Simulation summary

[transition-state theory on RPBE//r²SCAN+rVV10] adsorbate-free 2×1-reconstructed Si(001) surface in a 4-dimer simulation cell, reaction SiH4(g) → SiH3* + H* (dissociative adsorption) at the two atoms of one dimer (bare Si and bare Si), 1.18 nm² surface cell (remark: r2SCAN+rVV10 missed its lab check on barriers): lg(r/s⁻¹) per free surface site, gas → TS, 1 Torr, 400 °C = 0.2, lg(r/s⁻¹) per free surface site, gas → TS, 1 Torr, 600 °C = 0.9, lg(r/s⁻¹) per free surface site, gas → TS, 1 Torr, 800 °C = 1.3, lg(r/s⁻¹) per free surface site, gas → TS, 1 Torr, 1000 °C = 1.7
[transition-state theory on HSE06-D3(BJ)//r²SCAN+rVV10 with a ωB97M-V cluster correction] amorphous SiO2 with 4.1 OH per nm², etch step (*O)3SiF + COF2(g) → (*O)2SiF2 + *OCOF (COF2 breaking the Si-O back bond), at the Si that starts bonded to F at 1.58, O at 1.60, O at 1.61 and O at 1.63 Å, whose 1.63 Å bond breaks, 1.45 nm² cell (remark: r2SCAN+rVV10 missed its lab check on barriers; one patch of a glass that a learned potential made; one site of one small amorphous model; the reference surface relaxed to a lower form; the surface is metastable, as it has a lower form): common logarithm of the rate in s⁻¹ per empty site for crossing the barrier from the gas at 1 Torr and 25 °C = -27.5, common logarithm of the rate in s⁻¹ per empty site for crossing the barrier from the gas at 1 Torr and 250 °C = -15.5, common logarithm of the rate in s⁻¹ per empty site for crossing the barrier from the gas at 1 Torr and 600 °C = -8.9, common logarithm of the rate coefficient in s⁻¹ for crossing the barrier from the adsorbed state at 25 °C = -23.1, common logarithm of the rate coefficient in s⁻¹ for crossing the barrier from the adsorbed state at 250 °C = -8.5, common logarithm of the rate coefficient in s⁻¹ for crossing the barrier from the adsorbed state at 600 °C = -0.8